{"formula": "CuSb₂GaTe₅", "sg": "P3m1", "case": "biaxially strained by +3.6% in the (0001) plane", "xc": "PBE+D3(BJ)", "DOS near E_F (about ±0.2 eV) [states/eV per atom]": 0.337, "mean in-plane stress (negative in compression) [GPa]": 2.348}
{"formula": "TaC", "sg": "P6₃mc", "case": "at the lattice parameters of TaN", "xc": "DFT (r2SCAN)", "DOS near E_F (about ±0.2 eV) [states/eV per atom]": 0.686, "average electron speed at the Fermi level [10⁵ m/s]": 4.154}
{"formula": "cubic perovskite NbSrO₃", "xc": "DFT (LDA)", "remark": "doubtful", "DOS near E_F (about ±0.2 eV) [states/eV per atom]": 0.236}
{"formula": "TaWS2Se2", "sg": "P3m1", "xc": "PBE+D3(BJ)", "DOS near E_F (about ±0.2 eV) [states/eV per atom]": 0.430}
{"formula": "In₂NAs", "sg": "P4̄m2", "xc": "DFT (PBE)", "DOS near E_F (about ±0.2 eV) [states/eV per atom]": 0.144}
{"formula": "Cu₃TaTi₂", "sg": "P3m1", "case": "at p = 15 GPa", "xc": "DFT (PBEsol)", "DOS near E_F (about ±0.2 eV) [states/eV per atom]": 0.932}
{"formula": "V₂Se₅", "sg": "P2/m", "case": "at p = 3 GPa", "xc": "DFT (PBEsol)", "DOS near E_F (about ±0.2 eV) [states/eV per atom]": 0.644, "spin polarization near the Fermi level [%]": 12.08, "maximum local spin moment [μB]": 0.728, "enthalpy relative to the I4/mmm phase [meV per atom]": -336.3}
{"formula": "SrPtZn", "sg": "Ima2", "case": "-0.8% biaxial strain in the (001) plane", "xc": "DFT (LDA)", "DOS near E_F (about ±0.2 eV) [states/eV per atom]": 0.431}
{"formula": "Na₃SbAs₂Cl₂", "sg": "Fmm2", "case": "at p = 4.5 GPa", "xc": "DFT (LDA)", "remark": "doubtful", "DOS near E_F (about ±0.2 eV) [states/eV per atom]": 0.336}
{"formula": "Se", "sg": "Pm3̄m", "xc": "PBE+D3(BJ)", "DOS near E_F (about ±0.2 eV) [states/eV per atom]": 0.479, "average electron speed at the Fermi level [10⁵ m/s]": 16.35, "energy relative to the P3121 phase [meV per atom]": 104.9}
{"formula": "RuTiAs", "sg": "P6̄2m", "case": "at p = 2 GPa", "xc": "DFT (PBE)", "DOS near E_F (about ±0.2 eV) [states/eV per atom]": 0.764}
{"formula": "NiNbGe₂Si₂", "sg": "F222", "case": "at the lattice parameters of HfNiGe₂Si₂", "xc": "DFT (PBE)", "DOS near E_F (about ±0.2 eV) [states/eV per atom]": 0.633}